According to rev-vdW-DF2//r2SCAN+rVV10, the reaction HfCl4 → HfCl3* + Cl* (dissociative adsorption) on Co(0001) clean surface (0.84 nm² surface cell) (remark: r2SCAN+rVV10 missed its lab check on barriers) has an activation barrier (from the adsorbed state) of 0.10 eV, a transition-state energy (relative to the separated reactants) of -1.75 eV, a reverse barrier of 0.10 eV and an overall barrier (largest rise from any state to a later one) of 0.10 eV.
At the PBEsol level, AuAl2 (Fm-3m) (fluorite-type structure, in shear on (001) along [100], other stresses relaxed) (remark: the structure may change to another form before the highest stress) shows a true shear stress (at 10.5% shear strain) of 3.46 GPa, a true shear stress (at 14% shear strain) of 4.13 GPa, a true shear stress (at 14.9% shear strain) of 4.06 GPa, a true shear stress (at 15.8% shear strain) of 4.04 GPa, a true shear stress (at 17.5% shear strain) of 4.19 GPa and a true shear stress (at 19.2% shear strain) of 4.06 GPa.
At the HSE06 level, an O vacancy defect paired with Na incorporated on the Mg sublattice in B1 magnesium oxide (ground-state configuration in each charge state) (remark: not checked against measurements) shows a relaxation volume (charge 0) of 6.2 Å³.
According to HSE06 + transition-state theory with a kT/h prefactor, a Si dangling bond (backed by three Si, a centre of the Pb family) near the interface of SiO2 on Si0.75Ge0.25(110) pseudomorphic to Si (0.7 Å into the Si0.75Ge0.25 from interface 2, total charge +1, reaction: Si-H + H in a bond of the channel → bare Si + H2) (remark: one path at one site in one model; the H2 is bound to the site; an end point may not be fully relaxed; this method missed its lab check) has a log10 of the zero-point-corrected forward rate per second (at 125 °C) of 2.8, a log10 of the zero-point-corrected forward rate per second (at 400 °C) of 7.2, a log10 of the zero-point-corrected reverse rate per second (at 125 °C) of 5.0 and a log10 of the zero-point-corrected reverse rate per second (at 400 °C) of 8.5.
At the r²SCAN level, an O atom (bonded to 1 In and 3 Zn at 1.93 to 2.19 Å) in amorphous InGaZnO4 of low density (4.75 g/cm³) (defect-free, quenched sample 3) (remark: such values missed their lab check; a learned potential made the glass) shows a quadrupole coupling C_Q of ¹⁷O of -2.67 MHz and a field-gradient asymmetry η of 0.84.
According to transition-state theory on HSE06-D3(BJ)//r2SCAN+rVV10, the reaction Ru(dmbd)(CO)3 → Ru(dmbd)(CO)2* + CO (Ru(dmbd)(CO)3 = tricarbonyl(2,3-dimethylbutadiene)ruthenium) on a-Al2O3 with a surface OH coverage of 7.2 per nm² (supercell area 1.11 nm², p_gas = 10 Pa) (remark: r2SCAN+rVV10 missed its lab check on sticking probabilities; one patch of a glass that a learned potential made; the slab has a lower form) has a Arrhenius activation energy of the reaction from the adsorbed state (250 °C) of 1.61 eV, a log10 of the rate constant of the reaction from the adsorbed state in s⁻¹ (250 °C) of -2.8, a log10 of the reverse rate constant in s⁻¹ (250 °C) of 6.8 and a log10 of the reaction probability per collision (250 °C) of -12.0.
At the ωB97M-V//r2SCAN+rVV10 level, the etch step (*CH2)2(*O)SiF + HF(g) + HF(g) → (*CH2)(*O)SiF2 + *CH3 + HF(g) (HF breaking the Si-C back bond, with a second HF as the proton's relay; CH2 in place of two of the site's O neighbours) on α-cristobalite SiO2(101) with 4.9 single silanols per nm² (1.63 nm² cell) (remark: not checked against measurements) shows a co-adsorption energy of both molecules before reaction (negative if bound) of -1.09 eV, a reaction energy (from the separated reactants to the separated products) of -0.97 eV, a reaction energy (from the separated reactants to the adsorbed products, before desorption) of -1.35 eV and a desorption energy of the gaseous product of 0.37 eV.
According to r2SCAN+rVV10, Yb-doped zinc-blende AlN (33.3% of cations replaced) (relaxed lattice parameters and positions (zero stress), one Al32Yb16N48 SQS, no configurational averaging) (remark: not checked against measurements) has a lattice constant a of 4.618 Å.